Compound, Symmetry, System, Functional, Result
Ba3GeAlSn2, #44, uniaxial strain ∥ [100]: -4.5%, r2SCAN, longest Al bond length in the first coordination shell 2.669 Å; average Poisson strain 1.003 %
AlCu3Pt, #44, -, r2SCAN, longest Al bond length in the first coordination shell 2.875 Å
In5AlP5Sb, Pmm2, +2% uniaxial strain along [100], r2SCAN, longest Al bond length in the first coordination shell 2.447 Å; average Poisson strain -0.552 %
Al4Ga3N3As4, #44, -, r2SCAN, longest Al bond length in the first coordination shell 2.381 Å
Mg2AlSi2, Immm, -0.8% uniaxial strain along [010], r2SCAN, longest Al bond length in the first coordination shell 2.543 Å; average Poisson strain 0.106 %
InAl7N2P6, Pmm2, +2.4% uniaxial strain along [010], r2SCAN, longest Al bond length in the first coordination shell 2.412 Å; average Poisson strain -0.702 %
Ga5AlCu2La2, #38, uniaxial strain ∥ [001]: -1.2%, r2SCAN, longest Al bond length in the first coordination shell 2.660 Å; average Poisson strain 0.435 %
Co5PdAl6, Cmmm, +1% uniaxial strain along [010], PBEsol, longest Al bond length in the first coordination shell 2.994 Å; average Poisson strain -0.342 %
Al4CaBaSe4Te4, #21, -, r2SCAN, longest Al bond length in the first coordination shell 2.655 Å
In2AlPdRh2Zr3, #38, "biaxial ε_∥ = +1%, (001) plane", r2SCAN, longest Al bond length in the first coordination shell 3.134 Å; strain perpendicular to the (001) plane -0.901 %
Ag2Al, Cmmm, +1% uniaxial strain along [010], r2SCAN, longest Al bond length in the first coordination shell 3.000 Å; average Poisson strain -0.433 %
Al2Fe3, #43, "biaxial ε_∥ = -1.6%, (010) plane", PBEsol, longest Al bond length in the first coordination shell 2.992 Å; strain perpendicular to the (010) plane 1.135 %